Simulation summary

formula; case; method; remark; adiabatic ionisation energy [eV]
gaseous GaMe2(tBu); name: (tert-butyl)dimethylgallium; CCSD(T)//ωB97X-D3(BJ); not checked against measurements; 7.66